Simulation summary

PBEsol predicts that AgFeO2 (space group R-3m) has a density of states within about 0.4 eV of the Fermi level of 0.672 states/eV per atom, a spin polarisation near the Fermi level of -83.14 % and a largest spin moment on one atom of 1.054 μB. PBE gives N substituting for C (next to 3 Si and 1 V) in Ta2VSi3C6 (space group P3m1) (4.17% N) a density of states within about 0.4 eV of the Fermi level of 0.404 states/eV per atom, a spin polarisation near the Fermi level of 10.66 % and a largest spin moment on one atom of 0.583 μB. LDA predicts that ordered Mg0.5Cd0.5Te (space group P4/mmm) has a density of states within about 0.4 eV of the Fermi level of 0.215 states/eV per atom. PBE gives ordered Ba0.5Ca0.5Si2 (space group P2/m) a density of states within about 0.4 eV of the Fermi level of 0.229 states/eV per atom.